Calculations on InSeO₃F (P1̄) (at the lattice parameters of ScSeO₃F) with HSE06 yield an energy at which optical absorption first reaches 10 per micrometre of 5.530 eV, a spectral reflectance at 589 nm of 9.014 %, a real part of the complex refractive index at 589 nm of 1.858, an extinction coefficient at 589 nm of 0.000, a real part of the complex refractive index at 193 nm of 2.400 and an extinction coefficient at 193 nm of 0.725.
With TASK, we obtain for Au₂CdSiSe₄ (Pmn2₁) an energy at which optical absorption first reaches 10 per micrometre of 3.080 eV, a spectral reflectance at 589 nm of 22.56 %, a real part of the complex refractive index at 589 nm of 2.809, an extinction coefficient at 589 nm of 0.003, a real part of the complex refractive index at 193 nm of 2.019 and an extinction coefficient at 193 nm of 1.528.